{"compound": "NaSrAsO₄", "space_group": "P6₁", "method": "r²SCAN", "mass density [g/cm3]": 3.94, "energy relative to competing phases [meV per atom]": 32, "cohesive energy (E_coh) [eV/atom]": 4.69}
{"compound": "Mn₅CuGa₄", "space_group": "P4/mmm", "method": "r²SCAN", "mass density [g/cm3]": 7.29, "energy relative to competing phases [meV per atom]": 38, "cohesive energy (E_coh) [eV/atom]": 3.32, "DOS at the Fermi level [per eV per atom]": 0.40}
{"compound": "Ca₃SbP", "space_group": "Pm-3m", "method": "r²SCAN", "mass density [g/cm3]": 2.92, "energy relative to competing phases [meV per atom]": 123, "cohesive energy (E_coh) [eV/atom]": 3.61}
{"compound": "Eu2OsH6", "space_group": "Fm-3m", "method": "r²SCAN", "mass density [g/cm3]": 7.87, "energy relative to competing phases [meV per atom]": -209, "cohesive energy (E_coh) [eV/atom]": 3.61}
{"compound": "orthorhombic magnesium silicon nitride", "space_group": "Pna2₁", "method": "r2SCAN+rVV10", "mass density [g/cm3]": 3.16, "energy relative to competing phases [meV per atom]": -187, "cohesive energy (E_coh) [eV/atom]": 5.48, "expt.": "density = 3140 kg/m³ (ceramic, 300 K)"}
{"compound": "NaBeAs", "space_group": "P63/mmc", "method": "r2SCAN+rVV10", "mass density [g/cm3]": 3.21, "energy relative to competing phases [meV per atom]": -115, "cohesive energy (E_coh) [eV/atom]": 3.22, "expt.": "density = 3.16 g/cm³ (Ni2In type, directly measured density)"}
{"compound": "TaNb₂B₆", "space_group": "P6/mmm", "method": "r²SCAN", "mass density [g/cm3]": 8.66, "energy relative to competing phases [meV per atom]": 24, "cohesive energy (E_coh) [eV/atom]": 7.17, "DOS at the Fermi level [per eV per atom]": 0.32}
{"compound": "beta-tricalcium dinitride", "method": "r2SCAN+rVV10", "mass density [g/cm3]": 2.74, "energy relative to competing phases [meV per atom]": 14, "cohesive energy (E_coh) [eV/atom]": 4.23, "expt.": "Ca3N2 (hexagonal): density = 2.63 g/cm³ (290 K)"}
{"compound": "FeTiTaO₆", "space_group": "P4₂nm", "method": "r2SCAN+U", "mass density [g/cm3]": 6.44, "energy relative to competing phases [meV per atom]": 15}
{"compound": "ScNbSi", "space_group": "Pnma", "method": "r²SCAN", "mass density [g/cm3]": 5.01, "energy relative to competing phases [meV per atom]": 56, "cohesive energy (E_coh) [eV/atom]": 5.68, "DOS at the Fermi level [per eV per atom]": 0.72}
{"compound": "Ti₂Sn₃", "space_group": "Cmce", "method": "r²SCAN", "mass density [g/cm3]": 7.15, "energy relative to competing phases [meV per atom]": -12, "cohesive energy (E_coh) [eV/atom]": 4.10, "DOS at the Fermi level [per eV per atom]": 0.40}
{"compound": "ReRh₂Pt₂", "space_group": "I4/mmm", "method": "r²SCAN", "mass density [g/cm3]": 17.90, "energy relative to competing phases [meV per atom]": 18, "cohesive energy (E_coh) [eV/atom]": 6.08, "DOS at the Fermi level [per eV per atom]": 0.96}
{"compound": "Tl₂BiSbTe₄", "space_group": "R-3m", "method": "r2SCAN+rVV10", "mass density [g/cm3]": 7.63, "energy relative to competing phases [meV per atom]": 1, "cohesive energy (E_coh) [eV/atom]": 2.80}
{"compound": "CoThI", "space_group": "P-3m1", "method": "r2SCAN+rVV10", "mass density [g/cm3]": 8.44, "energy relative to competing phases [meV per atom]": 12, "cohesive energy (E_coh) [eV/atom]": 4.95, "DOS at the Fermi level [per eV per atom]": 0.23}
{"compound": "β-PtO2", "space_group": "Pnnm", "method": "r²SCAN", "mass density [g/cm3]": 11.73, "energy relative to competing phases [meV per atom]": -171, "cohesive energy (E_coh) [eV/atom]": 4.41, "expt.": "PtO2 (phase not stated): density = 10200 kg/m³ (298 K)"}
{"compound": "SrLaPd", "space_group": "Cmcm", "method": "r2SCAN+rVV10", "mass density [g/cm3]": 5.34, "energy relative to competing phases [meV per atom]": 42, "cohesive energy (E_coh) [eV/atom]": 4.03, "DOS at the Fermi level [per eV per atom]": 0.88}